Calculated properties

Crystal	System	Functional	Remark	Result
amorphous SiO2 with 4.1 F per nm²	etch step (*O)2SiF2 + Cl(g) → (*O)SiClF2 + *O• (Cl• breaking the Si-O back bond, from the Si side; once the site has reacted with 1 HF), at a site where one Si atom starts bonded to F at 1.56, F at 1.57, O at 1.60, O at 1.60 Å, 1.45 nm² cell	r2SCAN+rVV10	one patch of a glass that a learned potential made; one site of one small amorphous model; the surface is metastable, as it has a lower form	QTAIM charge of the reacting Si atom in the transition state 3.32 e; QTAIM charge of the reacting O atom in the transition state -1.10 e; QTAIM charge of the reacting Cl atom in the transition state -0.52 e
β-Si3N4(0001) surface with 6.0 NH2/nm² and 6.0 NH/nm²	reaction N-SiH2Cl* + NH2 → N-SiHCl* + NH3 (hydrogen abstraction by a radical; following N-H* + SiH2Cl2 → N-SiH2Cl* + HCl; the grafted Si is bonded to one NH of the surface), 1.50 nm² cell	r2SCAN+rVV10	charges from the smooth valence density	Bader atomic charge on the reacting Si centre at the saddle point 2.71 e; Bader atomic charge on the reacting H centre at the saddle point -0.45 e; Bader atomic charge on the reacting N centre at the saddle point -0.93 e
(0001)-oriented 4H-SiC in which every outermost silicon atom carries one hydrogen atom	etch step (*C)3SiH + H2O(g) → (*C)3Si(OH) + H2(g) (H2O replacing H), 0.98 nm² cell	r2SCAN+rVV10	on the hexagonally stacked one of this polytype's two terraces; charges from the smooth valence density	partial charge (Bader) on the reacting silicon at the transition state 2.80 e; partial charge (Bader) on the reacting oxygen at the transition state -1.38 e
bare Ru(0001)	reaction SiMe3(NHSiMe3) → Si2C5H16N* + CH3* (SiMe3(NHSiMe3) = hexamethyldisilazane), 1.01 nm² cell	r2SCAN+rVV10	-	Bader net atomic charge of the reacting Si at the saddle point 2.84 e; Bader net atomic charge of the reacting C at the saddle point -0.79 e
clean (110) facet of W	reaction SiH2(NEt2)2 → SiH2(NEt2)* + NEt2* (SiH2(NEt2)2 = bis(diethylamino)silane), 1.13 nm² cell	r2SCAN+rVV10	crowded by its periodic images	Bader net atomic charge of the reacting Si at the saddle point 1.61 e; Bader net atomic charge of the reacting N at the saddle point -1.19 e
clean C54-TiSi2(001)	reaction MoCp2H2 → MoH(C5H5)2* + H* (MoCp2H2 = bis(cyclopentadienyl)dihydridomolybdenum), 1.57 nm² cell	r2SCAN+rVV10	the slab has a lower form	Bader net atomic charge of the reacting Si at the saddle point -0.03 e; Bader net atomic charge of the reacting Mo at the saddle point 0.83 e; Bader net atomic charge of the reacting H at the saddle point -0.61 e